DFT results

We ran BEEF-vdW on rev-vdW-DF2 geometries on an ordered monolayer of the phosphonic acid C18H39O3P (R-PO(OH)2 → RPO3H* + H*, R = octadecyl, H* on a surface anion) on bare tetragonal SrTiO3(001), SrO-ended (4.95 molecules per nm², 3 per cell) (remark: not checked against measurements) and found that its monolayer formation energy per molecule from the uncoated substrate and the vapor (negative values favorable) is -3.46 eV.
When the aqueous cleavage of the Ga-O bond of Ga(OH)2(H2O)-OGa(OH)2(H2O) (a cluster model of Ga2O3) by HO2⁻ (keeping its O-O bond) (3 further explicit waters, etchant at 1 mol/L, a path on which the metal first binds the new group) is calculated with ωB97M-V/C-PCM//B3LYP-D4 (remark: this method missed its lab check; includes the metal's uptake of water; the metal may hold too few waters; forms with a further bridge, which can be much lower, were left out), the ΔG$_{TS1}$ referenced to the separate reactants (Ga–O bond making and H transfer, T = 25 °C) is -37.6 kJ/mol, the Gibbs free energy of the intermediate (bond intact, new non-water ligand on the metal) relative to the separated reactants at 25 °C is -74.9 kJ/mol and the ΔG(isolated reactants → transition state 2) for cleavage of the Ga–O bond at 25 °C is -41.2 kJ/mol.